DFT results

When the reaction HCHO* → HCO* + H* on Ir(111) is calculated with RPBE//rev-vdW-DF2 (remark: the saddle is mainly another motion than the bond's breaking), the barrier height from the adsorbed reactant to the transition state is 0.14 eV and the Ea,app (from the gas-phase reactant) is -0.12 eV. We ran r2SCAN+rVV10 on wurtzite-type AlN with magnesium substituted on 16.7% and tantalum on 8.33% of the cation sites ((0001) film at -2% biaxial strain, one quasi-random Al36Mg8Ta4N48 cell, single domain) (remark: not checked against measurements) and found that its elastic stiffness coefficient c11 (Voigt notation) is 369 GPa, its elastic stiffness coefficient c12 (Voigt notation) is 158 GPa, its elastic stiffness coefficient c13 (Voigt notation) is 116 GPa, its elastic stiffness coefficient c33 (Voigt notation) is 341 GPa and its elastic stiffness coefficient c44 (Voigt notation) is 94 GPa. When gaseous AlCpH (name: (cyclopentadienyl)hydridoaluminium) is calculated with binary-encounter-Bethe (BEB) theory on Hartree-Fock orbitals with an ωB97M-V threshold (remark: not checked against measurements), the electron-impact total ionization cross section (TICS) at 8 eV is 0.489 Å², the electron-impact total ionization cross section (TICS) at 10 eV is 1.18 Å², the electron-impact total ionization cross section (TICS) at 12 eV is 2.31 Å², the electron-impact total ionization cross section (TICS) at 15 eV is 3.99 Å², the electron-impact total ionization cross section (TICS) at 20 eV is 6.98 Å² and the electron-impact total ionization cross section (TICS) at 30 eV is 11.2 Å². When an Al atom inserted into amorphous Ga2O3 (charge +3, Fermi level at mid-gap, mean over cells' lowest sites) is calculated with DD-PBE0 on r2SCAN geometries (remark: not checked against measurements; a learned potential made the glass), the insertion energy relative to an isolated Al atom is -10.63 eV.